crystal  symmetry  case  functional  remark  bulk modulus K [GPa]
Co1 Pt3  P4/mmm  -  PET-OMat-S (machine-learned potential)  -  203
C1 Ge3 Si2  Cm  -  SevenNet-0 (machine-learned potential)  doubtful: it relaxed to a cell whose proportions differ from the given one's by over 8%  88
CuCoS2  P63/mmc  -  MACE-MPA-0 (machine-learned potential)  -  81
Ag8 Fe1  I4/mmm  -  EAM (force field)  not the ground state  116
MgCdHg2S4  Pmm2  on the lattice of MgCdHg2Se4  DFT-PBEsol  -  30
Pb2Si3O8  C2/m  -  MACE-MPA-0 (machine-learned potential)  -  66
Mo13 Ta1 W2  P4/mmm  -  DFT-PBEsol  -  283
Al4 Co1 Ru2  R3̄m  -  MACE-MPA-0 (machine-learned potential)  -  159
In1 Ir2 Ti2  P4/mbm  -  MACE-MPA-0 (machine-learned potential)  -  157
In2 Mn1  P4/mmm  -  DFT-r2SCAN  -  49
Al1 Ga1 O8 V2  P1̄  -  PET-OMAD-S (machine-learned potential)  -  157
Cu7 Fe1  Fm3̄m  -  DFT-PBEsol  not the ground state  163
Hf1 Ni4 Zr1  F4̄3m  -  SevenNet-l3i5 (machine-learned potential)  -  178
Hf1 S2 Se4 Sn2  Cm  -  PET-OMat-S+D3(BJ) (machine-learned potential)  -  37
Ag4 Te4 Ti1  I4̄2m  -  PET-OMat-S (machine-learned potential)  -  34
Al4 Co1 Ir2 Ni1  P4mm  -  DFT-HSE06  -  203